Calculated properties

## rutile (TiO2), Hg substituting for Ti (HgTi), charge -1, spin 1/2, about Ci symmetry, nucleus: Hg with 6 O at 2.11 to 2.31 Å, part of the defect and with the most spin
DD-PBE0 on HSE06 geometries results
remark: this charge is never the stable one; the isotropic part lacks core polarization
isotropic hyperfine constant a_iso of mercury-199: -1086 MHz
anisotropic ¹⁹⁹Hg hyperfine constant b (A∥ = a + 2b): -125 MHz